Task: estimate the DFT-PBEsol result for WMo2O6 [C222].
Answer: E_form -1.45 eV per atom

Task: estimate the DFT-HSE06 result for Na2Se [Pn-3m] (remark: doubtful).
Answer: harmonic average of the effective mass of holes over crystal directions 1.311 m₀

Q: What does DFT-PBEsol give for TiMoAlC [P-3m1]?
A: The density of states within about 0.2 eV of the Fermi energy is 0.303 states/eV per atom.

Task: estimate the DFT-HSE06 result for La2Rh4FeSb3 [P-4m2] (lattice parameters set to La2Rh4FeAs3 values).
Answer: theoretical energy gap 0.00 eV